Simulation summary

| Crystal | Symmetry | System | Functional | Result |
|---|---|---|---|---|
| ordered AlAs$_{0.5}$P$_{0.5}$ | P3m1 | - | PBE | lattice parameter a 3.967 Å; lattice parameter c 6.518 Å; D$_{calc}$ 2.988 g/cm³; ⟨d$_{NN}$⟩ 2.414 Å; shortest interatomic distance 2.396 Å |
| zinc-blende indium antimonide | F$\bar{4}$3m | (110) surface plane, 9.3 Å thick film | r2SCAN | ⟨d$_{NN}$⟩ 2.824 Å; separation of the film's two opposite outermost atomic planes 7.573 Å; shortest interatomic distance 2.811 Å |